| Compound | System | Functional | Remark | Δμz of the cell on adsorption, with z along the outward normal and positive meaning positive end outward [e Å] | Work function change upon adsorption [eV] | Shift in the adsorption energy due to zero-point vibrations [eV] | ΔS_ads^harm at 250 °C, 1 bar [J/(mol K)] |
|---|---|---|---|---|---|---|---|
| TiN(111) covered by a full O layer sitting where the next N layer would be, one-third H-terminated, with the O-MoOCl3* formed by O-H* + MoOCl4 → O-MoOCl3* + HCl | H2 adsorbed, 0.93 nm² supercell | r2SCAN+rVV10 | the precursor's own reaction is doubtful | -0.01 | 0.01 | 0.06 | -71 |